Within LDA, a Hf-on-W substitution in cubic W4NbZr (F-43m) (substitution level 1/16) is found to have a N(E) within ~0.4 eV of E_F of 0.532 states/eV per atom.

Within HSE, Pd4Ag3 (Immm) is found to have a N(E) within ~0.4 eV of E_F of 0.434 states/eV per atom.